Calculations on a neutral Se vacancy in MoSeTe (P63mc, #186) (24 atoms per supercell) with HSE06 yield a computed width of the largest electronic gap close to EF of 0.339 eV and a computed E_LUMO − E_HOMO of 0.339 eV.
With r2SCAN, we obtain for FrMnBr3 (P63/mmc, #194) (remark: not the ground state) a max. atomic spin moment ms of 4.602 Bohr magnetons.
With PBEsol, we obtain for a neutral P vacancy (site 1 of 4) in InAl2P3 (R3, #146) (pure-element reservoirs, 48-atom supercell) a formation enthalpy of 4.6 eV.
With HSE06, we obtain for Mg7AlPt4 (C2, #5) (pair arrangement: intermediate) (remark: doubtful: it includes the strain energy of another functional's geometry) a pair interaction energy (negative = attractive) of 0.037 eV.